Task: estimate the r2SCAN with HSE06 band edges result for the Tb_Ca defect in calcium titanium oxide CaTi2O5 (Pbam) (in the growth regime where the defect forms most readily) (remark: further charges may be stable).
Answer: formation energy for EF in the middle of the band gap -1.93 eV

Task: estimate the r2SCAN with HSE06 band edges result for the Li_Cd defect in Rb2Cd(SeO3)2 (R-3m) (in the growth regime where the defect forms most readily) (remark: further charges may be stable).
Answer: E_form at the VBM (q = +1) 2.45 eV, E_form at the VBM (q = 0) 1.56 eV and E_form at the VBM (q = -1) 2.72 eV